LiCu2Si in Fm-3m (at 10 GPa) was studied in GGA-PBEsol, where its bulk modulus equals 163 GPa. Within PET-OMat-S (machine-learned potential), the indium gallium aluminum antimonide In$_{2}$Ga$_{2}$AlSb$_{5}$ in I$\bar{4}$m2 is found to have a bulk modulus of 41 GPa. MgScTi intermetallic in P4/nmm was studied in GGA-PBEsol, where its bulk modulus equals 61 GPa. Within vdW-DF2, the aluminum germanide Al$_{3}$Ge in Pm$\bar{3}$m is found to have a bulk modulus of 43 GPa. BaSr$_{2}$Ca$_{3}$ intermetallic in P4/mmm was studied in PET-MAD-S 1.6 (machine-learned potential), where its bulk modulus equals 13 GPa. Within SevenNet-0 (machine-learned potential), Zn3SSeTe in #8 is found to have a bulk modulus of 56 GPa. Within PET-OMat-S (machine-learned potential), Al$_{3}$In$_{4}$As$_{2}$P$_{5}$ in R3m is found to have a bulk modulus of 63 GPa. the calcium tin chloride CaSnCl$_{4}$ in C2/m was studied in rVV10, where its bulk modulus equals 20 GPa.